Calculated properties

With r²SCAN+rVV10, we obtain for IrTe2Br (space group R3m, #160) an E_f of -0.28 eV per atom.
Calculations on Sc6BBi2 (space group Fm-3m, #225) with DFT-r2SCAN yield an E_f of -0.52 eV per atom.
With DFT-r2SCAN, we obtain for Y6Ni2Cu (space group Immm, #71) an E_f of -0.20 eV per atom.
Calculations on Ca3In3Ga (space group C2/m, #12) with DFT-r2SCAN yield an E_f of -0.55 eV per atom.